Simulation summary

With r2SCAN+rVV10, we obtain for Ca5Au2Sb5 (space group C2/m) a mean Bader basin volume V_Bader of Ca of 15.0 Å3, a mean Bader basin volume V_Bader of Au of 28.3 Å3 and a mean Bader basin volume V_Bader of Sb of 39.5 Å3. With r2SCAN+rVV10 shifted to the HSE06 gap, we obtain for MgSb (space group Pbca) a computed offset of the absorption onset above the band gap of 0.29 eV, a direct absorption edge (α = 10 μm⁻¹) of 2.05 eV, an absorption coefficient at 589 nm from direct transitions of 13 per μm and a limiting efficiency of a 0.5-micrometre-thick solar cell based on the direct absorption spectrum of 23.1 %. With r2SCAN+rVV10, we obtain for BaSrRh2Si2 (space group P4mm) an average interband ε₂ between 800 and 2500 nm of 20. Calculations on LaAlWO6 (space group P312) with DFT (r2SCAN) yield a non-SOC r2SCAN band gap of 3.54 eV. With r2SCAN+rVV10, we obtain for NH4AlCl4 (space group I41/a) a valence-band separation Ev1 − Ev2 of 0.00 eV. Calculations on Pd13Zn2 (space group P-1) with DFT (r2SCAN) yield a formation energy per atom of -0.18 eV/atom. With r2SCAN+rVV10, we obtain for EuBr2·6H2O (space group P321) a VB1–VB2 splitting in the spin channel of the VBM of 0.00 eV. Calculations on La2Rh2O7 (space group Fd-3m) with DFT (r2SCAN) yield an electronic density of states at the Fermi level N(EF) of 0.25 per eV per atom. With DFT (r2SCAN), we obtain for W2Mo3 (space group I4/mmm) a Fermi-level density of states g(EF) in the presence of SOC of 0.47 per eV per atom. Calculations on La8As3Te4Se (space group R-3m) with r2SCAN+rVV10 yield an interband ε2 at 0.5 eV of 21, an interband ε2 at 0.75 eV of 20, an interband ε2 at 1 eV of 6.0, an interband ε2 at 1.25 eV of 2.7, an interband ε2 at 1.5 eV of 1.6 and an interband ε2 at 2 eV of 1.8. Calculations on Sr5Mn3O12F (space group P63/m) with r2SCAN+U yield a formation energy per atom of -2.59 eV/atom. Calculations on CeB4 (space group P4/mbm) with DFT (r2SCAN) yield an elastic modulus c11 of 454 GPa, an elastic modulus c12 of 58.5 GPa, an elastic modulus c13 of 35.4 GPa, an elastic modulus c33 of 454 GPa, an elastic modulus c44 of 153 GPa and an elastic modulus c66 of 171 GPa.